{"compound": "nitrogen substituting for oxygen in amorphous InGaZnO4 generated with a cooling rate of 270 K/ps", "system": "at an O site originally bonded to Ga at 1.87 Å, Zn at 2.03 Å, Zn at 2.05 Å, In at 2.26 Å", "method": "hybrid DFT (HSE06)", "remark": "a learned potential made the glass; not checked against measurements, and a related check on crystals missed; one site in one model", "transition level above valence band (+1/-1) [eV]": 1.42}
{"compound": "monoclinic HfO2", "space_group": "P21/c", "system": "Ag on Hf's site, in its lowest form at each charge", "method": "hybrid DFT (HSE06)", "remark": "not checked against measurements", "transition level above valence band (-2/-3) [eV]": 2.95, "pressure coefficient of the transition level's height above the valence band (-2/-3) [meV/GPa]": 34, "pressure coefficient of the transition level's depth below the conduction band (-2/-3) [meV/GPa]": -34}